compound	space group	system	theory	theoretical E_gap [eV]
Mg3CaSr2 (110) surface	P4/mmm	slab thickness = 11.5 Å	HSE06	0.00
Cu2YLaO4 (11-20) surface	P-3m1	slab thickness = 7.3 Å	r2SCAN	2.35
Al5Rh4Ir (110) surface	P4/mmm	slab thickness = 8.4 Å	HSE06	0.00
SnMgSi2O6	C2/c	-	MS-B86bl	3.45
ZnRhZrMg	F-43m	-	LDA	0.00
GaAuS2 (010) surface	Cc	slab thickness = 16.8 Å	EV93	1.94
Mo3N2	R-3c	(10-11) surface, 8.3 Å film	HSE06	0.00
SnAg4Pd (010) surface	C2/m	slab thickness = 4.3 Å	HSE12s	0.00
Sc2AsS (11-20) surface	R-3m	slab thickness = 13.1 Å	PBEsol	0.00
ZnCdMgSe3 (10-10) surface	P6_3mc	slab thickness = 3.6 Å	HISS	3.44
Pd4HfMg3 (110) surface	P4/mmm	slab thickness = 9.2 Å	WC	0.00
Mo4WNb (100) surface	Cmm2	slab thickness = 7.9 Å	HSE06	0.00
In2Te4S	C2/m	-	r2SCAN0	1.85
Zr2N2O (101) surface	I4/mmm	slab thickness = 7.5 Å	r2SCAN	2.64
ordered Sn0.5Ge0.5Te	Cm	-	HISS	0.38
Ru2CaAs2 (100) surface	I4/mmm	slab thickness = 8.3 Å	PBEsol	0.00